formula  space group  method  mixing enthalpy with respect to P4mm KNaMg2P2 and P4mm KNaZn2P2 [meV per atom]
KNaMgZnP2  Pmm2, #25  PET-MAD-S 1.6 (machine-learned potential)  -8.13